Simulation summary

With HSE06 ΔSCF on r²SCAN+rVV10 geometries, we obtain for a Hf atom (bonded to 4 I, and to O of the surface) of intact adsorbed HfI4 on hydroxylated m-HfO₂(-111) with terminal and bridging OH coverages of 2.3 and 2.3 nm⁻² (adsorbed at a surface density of 0.76 × 10¹⁴ per cm²) (remark: not checked against measurements; at best metastable, as a reacted form is lower; a bond of the surface opens; less sure for a transition metal in a compound) a core-level Hf 4f7/2 binding-energy shift (relative to Hf bonded to 4 I in gaseous HfI4) of -1.17 eV.